Calculated properties

* gas-phase reaction BMe2(NSi2H6) → BMe2 + NSi2H6, NSi2H6: disilylamido: ωB97M-V//PBE0-D3(BJ) (remark: not checked against measurements) BDE at 298 K 569.0 kJ mol⁻¹, ΔG (298 K, 1 bar) 506 kJ mol⁻¹, ΔG (500 K, 1 bar) 465 kJ mol⁻¹, ΔG (700 K, 1 bar) 424 kJ mol⁻¹
* InGaZnO$_4$ in the amorphous state, In atom (neighbours O at 2.14, 2.16, 2.18, 2.19, 2.23 and 2.27 Å; nearest metal Zn at 3.08 Å; 6.01 Å from the defect) at an O vacancy (charge +1; the missing O was bonded to 2 In, 1 Ga and 1 Zn; nearest metals Zn at 2.2 Å, In at 2.3 Å, In at 2.3 Å, Ga at 2.5 Å and Zn at 3.3 Å): HSE06 on r2SCAN geometries (remark: a learned potential made the glass; the structure isn't a minimum in HSE06; it may ionize in a larger cell; this form is never the stable one in HSE06) site-projected s spin magnetisation (PAW sphere) 0.002 electrons, n$_p$↑ − n$_p$↓ within the atomic PAW sphere 0.001 electrons, d-projected spin population within the atomic PAW sphere 0.000 electrons
* wurtzite Ga0.75Sc0.25N with compensating vacancies on 2.08% of the cation sites and compensating vacancies on 2.08% of the N sites, stress-free, one quasi-random Ga35Sc12N47 cell, uniform polarization reversal through the layered hexagonal structure: LDA P$_s$ = ΔP/2 along the c axis 114.6 μC/cm²
* aqueous etching reaction in which HF acts with HCl to split the Si–N bond of Si(NH$_2$)$_2$F-NHSiH$_3$ (a model cluster for Si3N4), 1 M pre-complexed etchant, +3 explicit H2O, associative route: ωB97M-V/C-PCM//B3LYP-D4 (remark: this method missed its lab check; probably overstates the barrier, as another protonated group would leave first; ωB97M-V's Si-N barriers are far below those from measured etch rates) ΔG‡ at 25 °C (maximum rise in G from the reactants or any prior minimum) 26.9 kJ mol⁻¹, common logarithm of the transition-state theory (TST) rate per bond per second with 1 molar pre-associated etchant at 25 °C 8.1
* Hf in place of one Rh atom 5.2 Å below the Rh(110) surface: r2SCAN+rVV10 on rescaled rev-vdW-DF2 geometries (remark: the same calculation in rev-vdW-DF2 missed its lab check on pure metals) E$_f$(Hf_Rh) with respect to solid Hf and Rh -2.68 eV
* atomic F adsorbed on Pt(111), with a quarter layer of O in fcc hollows (2×2), adsorbate density 0.94 nm^-2: rev-vdW-DF2 shortest F(adsorbate)-Pt(surface) bond length 1.98 Å
* single Cu adatom on free-standing monolayer h-BN with one B monovacancy under 4% biaxial tensile strain: r2SCAN+rVV10 (remark: this method missed its lab check) depth of the deepest binding site below the free-atom energy (positive if bound) 6.84 eV, energy at the penetration transition state, referenced to the free atom -6.47 eV, most favourable site energy per Cu atom relative to bulk Cu -2.70 eV, relative energy of the pass-through transition state (zero: Cu atom in its bulk) -2.34 eV, energy at the global minimum site vs. adatom on the pristine sheet -6.17 eV, energy relative to an adatom on the pristine sheet at the transition state for passing through -5.81 eV
* polar Pca2₁ phase of HfO$_2$ with 6.25 cat.% Mg and compensating vacancies on 3.12% of O sites, (111) film, equibiaxial strain 0%, one SQS realization, cell contents Hf$_{30}$Mg$_2$O$_{62}$: r2SCAN+rVV10 mean Born effective charge on Mg atoms 2.26 e, mean Born effective charge on Hf atoms 5.13 e, mean Born effective charge on O atoms -2.56 e